First-principles data

crystal	case	functional	remark	result
the aqueous equilibrium [Cd(C2H3O2)(H2O)5]⁺ ⇌ [Cd(C2H3O2)(OH)(H2O)3] + H2O + H⁺	ligand, in any protonation state: acetate	PBE0-D3(BJ)/SMD//B3LYP-D4 with 12 explicit outer waters	the same calculation in ωB97M-V/SMD missed its lab check; the method's mean absolute error on like measurements is 2.2 log units	pKa at 25 °C 7.2
SiFI₃* dissociation to SiFI₂* and I* on C54-phase TiSi₂(131) with mixed Si/Ti termination (indexed with a < b < c)	-	RPBE//rev-vdW-DF2	it probably has a faster way to split; no saddle, as the path falls straight to the products	energy of the proposed path's top relative to the gas-phase reactant -1.04 eV
SiH2Cl adsorbed on Ru/Si-terminated CsCl-type RuSi(110) precovered with 7.2 Cl per nm²	0.97 nm² cell	r2SCAN+rVV10//rev-vdW-DF2	the same calculation in rev-vdW-DF2 missed its lab check on clean surfaces	formation energy (against SiH4(g), HCl(g) and H2(g)) -1.67 eV; change in adsorption energy from the clean surface (positive if weaker) 0.71 eV
sapphire (alumina)	Ga$_{Al}$-Mg$_{Al}$ pair, charge +1, spin 1, about C1 symmetry, nucleus: O with 3 Al at 1.83 to 1.92 Å and 1 Mg at 1.96 Å, 4.24 Å from the atom with the most spin	PBEsol on HSE06 geometries	-	isotropic ¹⁷O hyperfine coupling a -3.42 MHz; axial ¹⁷O hyperfine coupling b (A∥ = a + 2b) -8.56 MHz; net spin on the atom (in its Voronoi cell) 0.105 electrons
a free-standing (211) film of 5 cation layers cut from antipolar orthorhombic (Pbca) Hf0.5Zr0.5O2	indexed on a 10.0 × 5.2 × 5.1 Å cell, Hf and Zr in alternate planes, with 4 × (O replaced by 2 F) on each face per 90 Å² cell	r2SCAN+rVV10	not checked against measurements	mean bond length of O bound to 3 cations (at the face with the higher vacuum level) 2.13 Å; mean Bader charge of O bound to 3 cations (at the face with the higher vacuum level) -1.30 e; mean bond length of O bound to 4 cations (at the face with the higher vacuum level) 2.18 Å; mean Bader charge of O bound to 4 cations (at the face with the higher vacuum level) -1.34 e
intact Si–O bond close to the interface of SiO$_{2}$ on Si$_{0.75}$Ge$_{0.25}$(001) strained to the Si lattice	0.8 Å into the amorphous SiO2 from interface 1, total charge 0, reaction: among the atoms of Si-O + HCl, a step that breaks Cl-H and forms Si-Cl and O-H	r2SCAN	one path at one site in one model; a more direct path may be much lower; only H's modes are counted, with one too many at the saddle; not checked against measurements	zero-point correction to the forward barrier (with hydrogen) 0.092 eV; zero-point correction to the forward barrier (with deuterium) 0.065 eV; zero-point correction to the reverse barrier (with hydrogen) -0.002 eV; zero-point correction to the reverse barrier (with deuterium) -0.002 eV; zero-point correction to the reaction energy (with hydrogen) 0.094 eV; zero-point correction to the reaction energy (with deuterium) 0.067 eV
HF-induced Ge-H bond rupture in the GeH(SiH$_{3}$)$_{2}$-H cluster of SiGe, with H$_{3}$O⁺, in water	3 further explicit waters, etchant at 1 mol/L, its parts already together, direct path with no adduct	PBE0-D3(BJ)/SMD//B3LYP-D4	this method missed its lab check; ωB97M-V's barriers for Ge and SiGe are far above those from measured etch rates	Gibbs energy barrier at 25 °C (largest rise from the reactants or any minimum reached first) 134.9 kJ/mol; log10 of the Eyring rate per bond in s⁻¹ (25 °C, 1 mol/L of preassociated etchant) -10.8
amorphous In-Ga-Zn-O (In:Ga:Zn = 1:2:1)	Zn atom (neighbours O at 1.97, 1.97, 2.03 and 2.07 Å; nearest metal Ga at 2.78 Å; 2.9 Å from the defect) at interstitial H (charge +1; as a hydroxyl; nearest metals Ga at 2.5 Å, Ga at 2.5 Å, Zn at 2.9 Å, In at 3.0 Å and In at 3.9 Å)	r2SCAN ΔSCF	not checked against measurements; a learned potential made the glass; without the cell's charged background, about 0.2 eV higher per unit of positive charge	core-level Zn 2p binding-energy shift (relative to its element's mean in the defect-free film) 0.41 eV